Calculated properties

PW91 gives ordered Si₀.₅Sn₀.₅ [P6₃mc] a volume of 28.3 Å³/atom.